According to r²SCAN+rVV10, a sheet of orthorhombic CrAlSe3 (Cmc21, no. 36) (thickness 1 layer) has a cleaving energy of 0.29 J m-2.
According to rVV10, a sheet of rhombohedral SnGeO3 (R-3, no. 148) (thickness of 2 layers) has a cleaving energy of 0.36 J m-2.
At the r²SCAN+D3(BJ) level, a sheet of CdCl2-type cadmium bromide (thickness of 2 layers) shows a cleaving energy of 0.20 J m-2.
According to HSE06+D3, a sheet of monoclinic RhSbSe4 (C2/m, no. 12) (thickness of 3 layers) has a cleaving energy of 0.28 J m-2.